Simulation summary

We ran r²SCAN+rVV10 on a tellurium dopant on a selenium site (TeSe) in triclinic Na₂H₄NiSe₂O₁₀ [P1̄, No. 2] (1 out of 4) and found that its calculated widest gap in the density of states around EF is 2.740 eV and its calculated HOMO-LUMO gap is 2.740 eV.
We ran HSE06 on a germanium dopant on a carbon site (GeC) (site 4 of 4) in orthorhombic TiSi₆C₇ [Imm2, No. 44] (2.86% Ge doping) and found that its calculated widest gap in the density of states around EF is 1.739 eV and its calculated HOMO-LUMO gap is 1.739 eV.
We ran HSE06 on a tantalum dopant on a lead site (TaPb) in rhombohedral MnPbMg₂O₆ [R3, No. 146] (1 out of 4) and found that its calculated widest gap in the density of states around EF is 2.078 eV, its calculated HOMO-LUMO gap is 0.000 eV, its net spin magnetic moment per cell is 13 μ_B and its maximum local spin moment is 3.082 μ_B.
We ran HSE06 on a neutral Mn vacancy in RaMn2O3 [C2/m] (36-atom cell) and found that its calculated widest gap in the density of states around EF is 2.513 eV, its calculated HOMO-LUMO gap is 2.513 eV, its net spin magnetic moment per cell is 3 μ_B and its maximum local spin moment is 4.264 μ_B.
When a neutral argon interstitial (Arᵢ) in orthorhombic InSc₂YN₄ [Pmmm, No. 47] (32 atoms per supercell) is calculated with PBEsol, the calculated widest gap in the density of states around EF is 0.752 eV and the calculated HOMO-LUMO gap is 0.752 eV.
When a nickel dopant on a gold site (NiAu) in orthorhombic sodium aurate [Cmcm, No. 63] (1 out of 8) is calculated with HSE06 (remark: doubtful), the calculated widest gap in the density of states around EF is 2.211 eV.
We ran r²SCANh on tetragonal calcium tungstate and found that its calculated widest gap in the density of states around EF is 5.532 eV and its calculated HOMO-LUMO gap is 5.532 eV.
When Ga8PAs7 [Fmm2] is calculated with SCAN+rVV10, the calculated widest gap in the density of states around EF is 0.841 eV and the calculated HOMO-LUMO gap is 0.841 eV.